First-principles data

gaseous In(SiH3)Cl2
functional: PBE0-D3(BJ)
molecular dipole moment: 3.86 D
E_HOMO: -8.31 eV
theoretical ε_LUMO − ε_HOMO: 6.12 eV
ZPE correction to the electronic energy: 69.5 kJ mol⁻¹
S°(298 K): 369 J/(mol K)
harmonic IR peak position of the most intense band: 830 cm⁻¹

isolated Sr⁰–Cd⁰ atom pair, lowest electronic state found, positive if the Cd end is positive
functional: scalar-relativistic r2SCAN
dipole moment at a separation of 3.5 Å: 0.02 D

gaseous V(nPr)4
functional: PBE0-D3(BJ)
molecular dipole moment: 0.00 D
E_HOMO: -6.05 eV
theoretical ε_LUMO − ε_HOMO: 4.31 eV
ZPE correction to the electronic energy: 964.4 kJ mol⁻¹
S°(298 K): 634 J/(mol K)
harmonic IR peak position of the most intense band: 3113 cm⁻¹

gaseous BeEt2
functional: PBE0-D3(BJ)
molecular dipole moment: 0.23 D
E_HOMO: -7.34 eV
theoretical ε_LUMO − ε_HOMO: 7.00 eV
ZPE correction to the electronic energy: 341.6 kJ mol⁻¹
S°(298 K): 355 J/(mol K)
harmonic IR peak position of the most intense band: 3031 cm⁻¹

an isolated pair of neutral B and Xe atoms, lowest electronic state found, positive if the Xe end is positive
functional: scalar-relativistic r2SCAN
dipole moment at a separation of 0.45 Å: 2.84 D
dipole moment at a separation of 0.5 Å: 3.04 D
dipole moment at a separation of 0.6 Å: 1.51 D
dipole moment at a separation of 0.7 Å: -1.50 D
dipole moment at a separation of 0.8 Å: -0.49 D
dipole moment at a separation of 0.9 Å: 0.22 D

gaseous SnCl3(NH2), name: amidotrichlorotin
functional: ωB97M-V without VV10//ωB97X-D3(BJ)
electric dipole moment: 2.42 D

gaseous Cr(CO)5(NCMe), NCMe: acetonitrile
functional: PBE0-D3(BJ)
molecular dipole moment: 7.56 D
E_HOMO: -6.28 eV
theoretical ε_LUMO − ε_HOMO: 5.08 eV
ZPE correction to the electronic energy: 238.0 kJ mol⁻¹
S°(298 K): 515 J/(mol K)
harmonic IR peak position of the most intense band: 2067 cm⁻¹

isolated Se⁰–Ta⁰ atom pair, lowest electronic state found, positive if the Ta end is positive
functional: scalar-relativistic r2SCAN
dipole moment at a separation of 1.4 Å: 0.14 D
dipole moment at a separation of 1.5 Å: 0.82 D
dipole moment at a separation of 1.6 Å: 1.31 D
dipole moment at a separation of 1.8 Å: 2.01 D
dipole moment at a separation of 2 Å: 2.68 D

gaseous IrClF5
functional: ωB97X-D3(BJ)
electric dipole moment: 1.96 D

gaseous SiF4(SMe2)
functional: PBE0-D3(BJ)
molecular dipole moment: 2.24 D
E_HOMO: -6.68 eV
theoretical ε_LUMO − ε_HOMO: 6.32 eV
ZPE correction to the electronic energy: 234.3 kJ mol⁻¹
S°(298 K): 445 J/(mol K)
harmonic IR peak position of the most intense band: 978 cm⁻¹

isolated B⁰–Tc⁰ atom pair, lowest electronic state found, positive if the Tc end is positive
functional: scalar-relativistic r2SCAN
dipole moment at a separation of 0.9 Å: 0.86 D
dipole moment at a separation of 1 Å: 2.71 D
dipole moment at a separation of 1.1 Å: 2.78 D
dipole moment at a separation of 1.2 Å: 3.34 D
dipole moment at a separation of 1.3 Å: 3.66 D
dipole moment at a separation of 1.4 Å: 3.81 D

gaseous IrCl(CO)3
functional: ωB97X-D3(BJ)
electric dipole moment: 2.78 D

gaseous SnCl4(PMe3), name: tetrachloro(trimethylphosphine)tin
functional: ωB97M-V without VV10//ωB97X-D3(BJ)
electric dipole moment: 8.31 D

gaseous Ag(hfac)(CNMe), CNMe: methyl isocyanide, hfac: hexafluoroacetylacetonato
functional: PBE0-D3(BJ)
molecular dipole moment: 10.77 D
E_HOMO: -6.90 eV
theoretical ε_LUMO − ε_HOMO: 5.18 eV
ZPE correction to the electronic energy: 298.3 kJ mol⁻¹
S°(298 K): 604 J/(mol K)
harmonic IR peak position of the most intense band: 1185 cm⁻¹

isolated C⁰–Ni⁰ atom pair, lowest electronic state found, positive if the Ni end is positive
functional: scalar-relativistic r2SCAN
dipole moment at a separation of 0.1 Å: -1.81 D
dipole moment at a separation of 0.125 Å: -1.43 D
dipole moment at a separation of 0.15 Å: -1.04 D
dipole moment at a separation of 0.2 Å: -0.75 D
dipole moment at a separation of 0.25 Å: -0.98 D
dipole moment at a separation of 0.3 Å: -1.38 D

gaseous SiOF(OH), name: fluoro(hydroxo)oxosilicon
functional: ωB97M-V without VV10//ωB97X-D3(BJ)
electric dipole moment: 3.03 D